DFT results

At the r²SCAN+U level, Cs2TlMo3F12 (C2/m) shows a volume per atom of 19.3 Å3/atom. At the r2SCAN meta-GGA level, YNi4Rh (F-43m) shows a volume per atom of 13.4 Å3/atom. According to r2SCAN meta-GGA, Na3MgPu2S6 (C2/m) has a volume per atom of 22.3 Å3/atom. According to r²SCAN+U, monoclinic PrMn7O12 has a volume per atom of 10.4 Å3/atom. According to r2SCAN meta-GGA, YNi2Cu4 (I4/mmm) has a volume per atom of 13.3 Å3/atom. According to r2SCAN meta-GGA, CuTiS2 (R3m) has a volume per atom of 16.3 Å3/atom. According to r²SCAN+rVV10, NH4(HCl)4Cl (I4_1/a) has a volume per atom of 17.1 Å3/atom. According to r2SCAN meta-GGA, CdAuO2 (P-1) has a volume per atom of 14.4 Å3/atom. At the r2SCAN meta-GGA level, Sc2UO6 (P4_2/mnm) shows a volume per atom of 12.9 Å3/atom. According to r2SCAN meta-GGA, Tb3Co11B4 (P6/mmm) has a volume per atom of 11.8 Å3/atom. At the r²SCAN+rVV10 level, AuRhCl4 (C2/c) shows a volume per atom of 26.8 Å3/atom. According to r2SCAN meta-GGA, Y8PdAg2 (C2/m) has a volume per atom of 27.6 Å3/atom.